Calculated properties

compound & symmetry & case & method & remark & electron effective mass [m_e] & experiment \\
\hline
trigonal InAl$_{2}$P$_{2}$As & P3m1, trigonal & applied [1-100]–[11-20] shear of +3.38% & PBE & - & 0.37 & - \\
orthorhombic CdHgZnS$_{3}$ & Imm2, orthorhombic & applied [001]–[100] shear of +6.75% & PBE & - & 0.08 & - \\
NaNbSe2 & P63/mmc & +1.2% biaxial strain in the (0001) plane & PBE & - & 0.55 & - \\
orthorhombic Ba$_{3}$ZrTi$_{2}$O$_{9}$ & Amm2, orthorhombic & - & PBE+U & - & 0.76 & - \\
alpha-GaPO4 & P3121 & - & LDA & - & 0.51 & - \\
tetragonal ordered Ba$_{0.5}$Sr$_{0.5}$HfO$_{3}$ & P4/mmm, tetragonal & +1.6% equibiaxial strain in (001) & PBE & - & 0.50 & - \\
4H-SiC & P63mc & -1.2% biaxial strain in the (0001) plane & LDA & - & 0.35 & unstrained SiC (4H, P63mc): electron mass = 0.36 m_e (300 K) \\
orthorhombic ordered BaZr$_{0.5}$Ti$_{0.5}$O$_{3}$ & Amm2, orthorhombic & +0.5% uniaxial strain parallel to [100] & LDA & - & 0.72 & - \\
Rb2K3Cl5 & C2/m & +2.4% biaxial strain in the (010) plane, other dimensions held & PBEsol & - & 0.38 & - \\
SnGeO3 & C2/m & +1.5% biaxial strain in the (001) plane, other dimensions held & rev-vdW-DF2 & - & 0.45 & - \\
rhombohedral ordered AlAs$_{0.5}$Sb$_{0.5}$ & R3m, rhombohedral & - & r2SCAN & - & 0.13 & - \\
HfSiC2 & R3m & +1.5% biaxial strain in the (0001) plane & PBEsol & doubtful & 0.86 & - \\